- short-circuited RuO2(100)/AlN(0001)/RuO2(100) capacitor with a wurtzite film and O-terminated electrodes, single polar domain, 8 cation layers thick, RuO2 (rutile structure) strained to the film's in-plane lattice: PBEsol with a finer k-mesh on r2SCAN+rVV10 geometries (remark: the same calculation in r2SCAN+rVV10 missed its lab check; an electrode reconstructed; an interface reacted; includes any change in the interface's bonding) ferroelectric modulation of the electron barrier height (polarisation away from minus towards the electrode) 1.32 eV
- MFM capacitor at 0 V (ferroelectric: tetragonal P4mm PbTiO3 (001), both electrodes: Pt (001)), 17 cation planes thick, ending in PbO, fcc Pt strained to fit the film, abrupt single-domain model, with La in place of all the outermost cations at its top interface, at the top electrode: r2SCAN+rVV10 (remark: this method missed its lab check; carriers spilled into the film in r2SCAN+rVV10, so barriers and fields reflect a pinned band edge, not the interface; a band edge is near the Fermi level in r2SCAN+rVV10, so carriers may spill into the film; includes any change in the interface's bonding) ferroelectric modulation of the electron barrier height (polarisation away from minus towards the electrode) 2.22 eV, change in electron Schottky barrier height on polarization reversal, scaled to a thick film (P away from minus toward the electrode) 2.98 eV, effective electrode screening length (λ_eff) 0.144 Å
- short-circuited TaC(111)/Al0.67Sc0.33N(0001)/TaC(111) capacitor with a wurtzite film and C-terminated electrodes, 8 cation layers thick, ordered alloy with minority cations in zigzag chains, rock-salt TaC strained to match the film, abrupt interfaces, single domain: RPBE on r2SCAN+rVV10 geometries (remark: the same calculation in r2SCAN+rVV10 missed its lab check; includes any change in the interface's bonding) ferroelectric modulation of the electron barrier height (polarisation away from minus towards the electrode) -0.37 eV
- short-circuited RhAl(001)/Al0.67Sc0.33N(0001)/RhAl(001) capacitor with a wurtzite film and Al-terminated electrodes, thickness 8 cation layers, zigzag-chain ordering of the minority cation, RhAl in the CsCl structure strained to the film's in-plane lattice, single domain, abrupt interfaces: RPBE on r2SCAN+rVV10 geometries (remark: the same calculation in r2SCAN+rVV10 missed its lab check; the electrode is strained by up to 5.3%; includes any change in the interface's bonding) ferroelectric modulation of the electron barrier height (polarisation away from minus towards the electrode) -1.03 eV
- shorted MIM capacitor with a wurtzite AlN(0001) layer and SrNbO3(001) electrodes (SrO termination), 8-cation-plane slab, perovskite SrNbO3 (cubic phase) strained in plane to fit the ferroelectric, abrupt interfaces, no domain walls: PBEsol with a finer k-mesh on r2SCAN+rVV10 geometries (remark: the same calculation in r2SCAN+rVV10 missed its lab check; the electrode is strained by up to 5.7%; an electrode reconstructed; sensitive to spin; includes any change in the interface's bonding) ferroelectric modulation of the electron barrier height (polarisation away from minus towards the electrode) 2.92 eV
- wurtzite ZnO(0001) sandwiched between short-circuited Ru(0001) electrodes, 8 cation planes thick, hcp Ru strained to fit the film, abrupt single-domain model: LDA on r2SCAN+rVV10 geometries (remark: the same calculation in r2SCAN+rVV10 missed its lab check; carriers spilled into the film in r2SCAN+rVV10, so barriers and fields reflect a pinned band edge, not the interface; includes any change in the interface's bonding) ferroelectric modulation of the electron barrier height (polarisation away from minus towards the electrode) -0.90 eV
- (001)-oriented polar orthorhombic Hf0.5Zr0.5O2 (space group Pca2_1) between short-circuited (110)-oriented tungsten electrodes, 8 cation planes thick, ordered alloy, bcc W strained to fit the film, abrupt single-domain model, polarization counted from cubic fluorite, with 1/6 O added for each outermost cation at its top interface, at the top electrode: PBEsol on r2SCAN+rVV10 geometries (remark: the same calculation in r2SCAN+rVV10 missed its lab check; includes any change in the interface's bonding) ferroelectric modulation of the electron barrier height (polarisation away from minus towards the electrode) -0.25 eV
- short-circuited NiAl/PbTiO3/NiAl (001) heterostructure with Ni-terminated NiAl and with PbTiO3 in the tetragonal P4mm phase, 17 cation layers, TiO2-terminated, CsCl-type NiAl strained to match the film, abrupt interfaces, single domain: RPBE on r2SCAN+rVV10 geometries (remark: the same calculation in r2SCAN+rVV10 missed its lab check; carriers spilled into the film in r2SCAN+rVV10, so barriers and fields reflect a pinned band edge, not the interface; includes any change in the interface's bonding) ferroelectric modulation of the electron barrier height (polarisation away from minus towards the electrode) 1.00 eV
- MoN/o-ZrO2/MoN stack in short circuit ((111)-oriented Pca2_1 film, Mo-terminated (0001) electrodes), sharp-interface monodomain model, 6 cation planes, MoN (NiAs prototype) strained to the film's in-plane cell, cubic fluorite reference for P: PBEsol on r2SCAN+rVV10 geometries (remark: the same calculation in r2SCAN+rVV10 missed its lab check; includes any change in the interface's bonding) ferroelectric modulation of the electron barrier height (polarisation away from minus towards the electrode) 0.19 eV
- shorted SrRuO3(001)/BaTiO3(001)/SrRuO3(001) MFM stack (tetragonal P4mm ferroelectric, RuO2 electrode termination), 17 cation planes with BaO outermost, SrRuO3 (Pm-3m perovskite) strained to the film's in-plane cell, sharp-interface monodomain model: r2SCAN+rVV10 (remark: this method missed its lab check; sensitive to spin; includes any change in the interface's bonding) ferroelectric modulation of the electron barrier height (polarisation away from minus towards the electrode) 0.76 eV, change in electron Schottky barrier height on polarization reversal, scaled to a thick film (P away from minus toward the electrode) 1.31 eV, effective electrode screening length (λ_eff) 0.168 Å
- a shorted capacitor of tetragonal (P4mm) BaTiO3 (001) between Ir(001) electrodes, 17 cation planes thick, ending in TiO2, fcc Ir strained to fit the film, abrupt single-domain model: r2SCAN+rVV10 (remark: this method missed its lab check; carriers spilled into the film in r2SCAN+rVV10, so barriers and fields reflect a pinned band edge, not the interface; includes any change in the interface's bonding) ferroelectric modulation of the electron barrier height (polarisation away from minus towards the electrode) 0.70 eV, change in electron Schottky barrier height on polarization reversal, scaled to a thick film (P away from minus toward the electrode) 1.11 eV, effective electrode screening length (λ_eff) 0.142 Å
- short-circuited TiN(111)/Al0.67Sc0.33N(0001)/TiN(111) capacitor with a wurtzite film and Ti-terminated electrodes, 8 cation planes thick, ordered alloy with zigzag chains of the rarer cation, rock-salt TiN strained to fit the film, abrupt single-domain model, with 2/3 N added for each outermost cation at its top interface, at the top electrode: RPBE on r2SCAN+rVV10 geometries (remark: the same calculation in r2SCAN+rVV10 missed its lab check; the electrode is strained by up to 5.6%; an electrode reconstructed; includes any change in the interface's bonding) ferroelectric modulation of the electron barrier height (polarisation away from minus towards the electrode) 0.14 eV
- (111)-oriented polar orthorhombic Hf0.5Zr0.5O2 (space group Pca2_1) between short-circuited (0001)-oriented ruthenium electrodes, 6 cation planes thick, ordered alloy, hcp Ru strained to fit the film, abrupt single-domain model, polarization counted from cubic fluorite, with 1/2 O added for each outermost cation at its top interface, at the bottom electrode: TASK on r2SCAN+rVV10 geometries (remark: the same calculation in r2SCAN+rVV10 missed its lab check; includes any change in the interface's bonding) ferroelectric modulation of the electron barrier height (polarisation away from minus towards the electrode) -0.17 eV
- RuAl(110)/Pca2_1-HfO2(001)/RuAl(110) heterostructure under short-circuit boundary conditions, sharp-interface monodomain model, 8 cation planes, RuAl (CsCl prototype) strained to the film's in-plane cell, cubic fluorite reference for P: r2SCAN+rVV10 (remark: this method missed its lab check; includes any change in the interface's bonding) ferroelectric modulation of the electron barrier height (polarisation away from minus towards the electrode) -0.45 eV, change in electron Schottky barrier height on polarization reversal, scaled to a thick film (P away from minus toward the electrode) -0.40 eV, effective electrode screening length (λ_eff) -0.032 Å
- short-circuited CoSi2(111)/Al0.75Y0.25N(0001)/CoSi2(111) capacitor with a wurtzite film and Si-terminated electrodes, 8 cation planes thick, ordered alloy with zigzag chains of the rarer cation, fluorite-type CoSi2 strained to fit the film, abrupt single-domain model: PBEsol on r2SCAN+rVV10 geometries (remark: the same calculation in r2SCAN+rVV10 missed its lab check; an electrode reconstructed; includes any change in the interface's bonding) ferroelectric modulation of the electron barrier height (polarisation away from minus towards the electrode) -0.50 eV
- short-circuited TiN(001)/PbTiO3(001)/TiN(001) heterostructure with PbTiO3 in the tetragonal P4mm phase, 17 cation planes thick, ending in PbO, rock-salt TiN strained to fit the film, abrupt single-domain model: RPBE on r2SCAN+rVV10 geometries (remark: the same calculation in r2SCAN+rVV10 missed its lab check; the electrode is strained by up to 8.1%; carriers spilled into the film in r2SCAN+rVV10, so barriers and fields reflect a pinned band edge, not the interface; includes any change in the interface's bonding) ferroelectric modulation of the electron barrier height (polarisation away from minus towards the electrode) -0.05 eV
- short-circuited metal-insulator-metal stack (metal: Al(111), insulator: wurtzite Al0.67Sc0.33N(0001)), 8 cation planes thick, ordered alloy with zigzag chains of the rarer cation, fcc Al strained to fit the film, abrupt single-domain model, with 1/3 H added for each outermost cation at its top interface, at the top electrode: r2SCAN+rVV10 (remark: this method missed its lab check; an electrode reconstructed; includes any change in the interface's bonding) ferroelectric modulation of the electron barrier height (polarisation away from minus towards the electrode) 0.10 eV, change in electron Schottky barrier height on polarization reversal, scaled to a thick film (P away from minus toward the electrode) 0.10 eV, effective electrode screening length (λ_eff) 0.004 Å
- a shorted capacitor of polar (Pca21) Hf0.5Zr0.5O2 (001) between Ir(111) electrodes, 8 cation planes thick, ordered alloy, fcc Ir strained to fit the film, abrupt single-domain model, polarization counted from cubic fluorite: TASK on r2SCAN+rVV10 geometries (remark: the same calculation in r2SCAN+rVV10 missed its lab check; the electrode is strained by up to 6.7%; includes any change in the interface's bonding) ferroelectric modulation of the electron barrier height (polarisation away from minus towards the electrode) -0.15 eV
- (001)-oriented polar orthorhombic Hf0.5Zr0.5O2 (space group Pca2_1) between short-circuited (110)-oriented molybdenum electrodes, 8 cation planes thick, ordered alloy, bcc Mo strained to fit the film, abrupt single-domain model, polarization counted from cubic fluorite, with 1/2 O removed and 1/2 N added for each outermost cation at its top interface, at the bottom electrode: PBEsol with a finer k-mesh on r2SCAN+rVV10 geometries (remark: the same calculation in r2SCAN+rVV10 missed its lab check; includes any change in the interface's bonding) ferroelectric modulation of the electron barrier height (polarisation away from minus towards the electrode) 0.19 eV
- a shorted capacitor of polar (Pca21) Hf0.5Zr0.5O2 (111) between N-ended MoN(0001) electrodes, 6 cation planes thick, ordered alloy, NiAs-type MoN strained to fit the film, abrupt single-domain model, polarization counted from cubic fluorite: r2SCAN+rVV10 (remark: this method missed its lab check; the electrode is strained by up to 5.4%; an electrode reconstructed; includes any change in the interface's bonding) ferroelectric modulation of the electron barrier height (polarisation away from minus towards the electrode) 0.28 eV, change in electron Schottky barrier height on polarization reversal, scaled to a thick film (P away from minus toward the electrode) 0.35 eV, effective electrode screening length (λ_eff) 0.048 Å
- short-circuited metal-insulator-metal stack (metal: Al(111), insulator: wurtzite Zn0.67Mg0.33O(0001)), 8 cation planes thick, ordered alloy with zigzag chains of the rarer cation, fcc Al strained to fit the film, single domain: RPBE on r2SCAN+rVV10 geometries (remark: the same calculation in r2SCAN+rVV10 missed its lab check; an electrode reconstructed; an interface reacted; carriers spilled into the film in r2SCAN+rVV10, so barriers and fields reflect a pinned band edge, not the interface; includes any change in the interface's bonding) ferroelectric modulation of the electron barrier height (polarisation away from minus towards the electrode) 0.05 eV
- short-circuited ZrB2(0001)/GaN(0001)/ZrB2(0001) capacitor with a wurtzite film and B-terminated electrodes, t_FE = 8 cation layers, ZrB2 (AlB2 type) strained to match the FE, single domain, abrupt metal/FE interfaces: PBEsol with a finer k-mesh on r2SCAN+rVV10 geometries (remark: the same calculation in r2SCAN+rVV10 missed its lab check; sensitive to the k-mesh; a band edge is near the Fermi level in r2SCAN+rVV10, so carriers may spill into the film; includes any change in the interface's bonding) ferroelectric modulation of the electron barrier height (polarisation away from minus towards the electrode) -1.29 eV
- a shorted capacitor of wurtzite Al0.67Sc0.33N (0001) between Pt(111) electrodes, 8 cation planes thick, ordered alloy with zigzag chains of the rarer cation, at +2% biaxial strain, fcc Pt strained to fit the film, abrupt single-domain model: PBEsol with a finer k-mesh on r2SCAN+rVV10 geometries (remark: the same calculation in r2SCAN+rVV10 missed its lab check; includes any change in the interface's bonding) ferroelectric modulation of the electron barrier height (polarisation away from minus towards the electrode) -0.10 eV
- shorted SrVO3(001)/PbZr0.5Ti0.5O3(001)/SrVO3(001) MFM stack (tetragonal P4mm ferroelectric, VO2 electrode termination), 17 cation planes thick, ending in PbO, ordered alloy, cubic perovskite SrVO3 strained to fit the film, abrupt single-domain model: LDA on r2SCAN+rVV10 geometries (remark: the same calculation in r2SCAN+rVV10 missed its lab check; sensitive to spin; a band edge is near the Fermi level in r2SCAN+rVV10, so carriers may spill into the film; includes any change in the interface's bonding) ferroelectric modulation of the electron barrier height (polarisation away from minus towards the electrode) 1.07 eV